Computed values

HSE run on monoclinic Au2RbKCs2P2 (Pm) finished: shortest distance from P to its first shell of neighbours = 2.402 Å, longest distance from P to its first shell of neighbours = 2.403 Å
r²SCAN run on monoclinic Nb4AsP3 (C2) finished: shortest distance from P to its first shell of neighbours = 2.533 Å, longest distance from P to its first shell of neighbours = 2.574 Å
r²SCAN run on monoclinic AlB5P5As (Pm) finished: shortest distance from P to its first shell of neighbours = 1.966 Å, longest distance from P to its first shell of neighbours = 2.264 Å
r²SCAN run on Co2NiSi3P6 (C2) finished: shortest distance from P to its first shell of neighbours = 2.149 Å, longest distance from P to its first shell of neighbours = 2.267 Å
r²SCAN run on monoclinic Y6P3TeS2 (C2/m) finished: shortest distance from P to its first shell of neighbours = 2.705 Å, longest distance from P to its first shell of neighbours = 2.835 Å
r²SCAN run on monoclinic In3Hg3As2PSe3 (Cm) finished: shortest distance from P to its first shell of neighbours = 2.484 Å, longest distance from P to its first shell of neighbours = 2.563 Å